Computed values

Calculations on an O atom (bonded to 1 In, 1 Ga and 2 Zn; 3.44 Å from the defect) at an O vacancy holding one H (charge +1; as H on metal; the missing O was bonded to 2 In and 1 Ga; nearest metals Ga at 1.9 Å, In at 2.4 Å, In at 2.9 Å, Zn at 3.3 Å and Zn at 4.0 Å) in amorphous InGaZnO4 of low density (4.75 g/cm³) with DFT-r2SCAN (remark: not checked against measurements; a learned potential made the glass; without the cell's charged background, about 0.2 eV higher per unit of positive charge; with the core hole its sign may differ) yield an initial-state O 1s core-level shift (CLS) from the mean O binding energy in the defect-free film of 0.20 eV and an O 1s binding energy shift in the initial-state approximation, relative to the same atom without the defect of 0.33 eV.